{"formula": "LaPdRuSn2", "sg": "I-4m2", "case": "-0.8% uniaxial strain along [001]", "xc": "DFT (PBEsol)", "atomic volume [Å³/atom]": 21.8}
{"formula": "Ti4RuNi3Si4", "sg": "Pm, #6", "xc": "DFT (PBEsol)", "atomic volume [Å³/atom]": 13.2}